First-principles data

When a (021)-oriented ordered Sc0.125Ga0.875N surface [No. 8] (ScGa3N4-terminated, with Ga4N4 beneath, from the bulk band edges) is calculated with HSE06, the E_vac − E_VBM is 5.56 eV.

We ran r2SCAN on a (100)-oriented SnPtO4 surface [No. 109] (O-terminated, with PtSnO2 beneath, from the bulk band edges) and found that its E_vac − E_VBM is 7.05 eV.

We ran r2SCAN on the (101) surface of Cu2FeSnSe4 [I-42m] (ending in Sn over Se, from the bulk band edges) and found that its E_vac − E_VBM is 4.53 eV.

We ran r2SCAN on a (001)-oriented ordered Ga0.75Al0.25N surface [No. 6] (GaN-terminated, with AlN beneath, from the bulk band edges) and found that its E_vac − E_VBM is 5.95 eV.

When the (110) surface of NdP5 [P21/m] (ending in NdP over P, from the bulk band edges) is calculated with r2SCAN (remark: 4f levels left out), the E_vac − E_VBM is 4.45 eV.

When the (100) surface of TaRuAs [F-43m] (ending in half a plane of Ru over TaAs, from the bulk band edges) is calculated with r2SCAN, the E_vac − E_VBM is 4.33 eV.

We ran r2SCAN on a (001)-oriented Ba5Nb2O11 surface [No. 15] (terminated by a half-occupied layer of O, with Ba beneath, from the bulk band edges) and found that its E_vac − E_VBM is 3.06 eV.

When a (010)-oriented MoYB4 surface [No. 55] (B-terminated, with B and Y beneath, from the bulk band edges) is calculated with r2SCAN, the E_vac − E_VBM is 4.40 eV.

We ran HSE06 on the (110) surface of Ba2CuF6 [Cmce] (ending in F over Ba, from the bulk band edges) and found that its E_vac − E_VBM is 7.23 eV.

We ran r2SCAN on a (010)-oriented Ag3PSe4 surface [No. 31] (terminated by 2 Se, with 2 Ag beneath, from the bulk band edges) and found that its E_vac − E_VBM is 5.39 eV.

We ran HSE06 on a (100)-oriented surface of magnesium amidoborane monoammoniate (Mg(NH3)(H5BN)2) [No. 14] (terminated by a half-occupied layer of H, with a half-occupied layer of H, N, a half-occupied layer of H and B beneath, from the bulk band edges) and found that its E_vac − E_VBM is 5.95 eV.

When the (001) surface of Sr2CuF6 [Cmce] (ending in half a plane of F over 2 F and Sr2Cu, from the bulk band edges) is calculated with r2SCAN, the E_vac − E_VBM is 7.13 eV.

When a (10-1)-oriented In3BiS6 surface [No. 11] (S-terminated, with S and In beneath, from the bulk band edges) is calculated with HSE06, the E_vac − E_VBM is 7.13 eV.

When a (010)-oriented W2CuLaO8 surface [No. 2] (O-terminated, with O beneath, from the bulk band edges) is calculated with HSE06, the E_vac − E_VBM is 6.35 eV.

We ran r2SCAN on a (123)-oriented orthorhombic lithium copper vanadate surface (O-terminated, with a half-occupied layer of Li, V, 2 O, O, O, LiCu2 and O beneath, from the bulk band edges) and found that its E_vac − E_VBM is 7.13 eV.

When a (11-2)-oriented C3H6N7NaO2 surface [No. 15] (terminated by a half-occupied layer of Na2H6, with CH2NO2 beneath, from the bulk band edges) is calculated with r2SCAN+rVV10, the E_vac − E_VBM is 6.56 eV.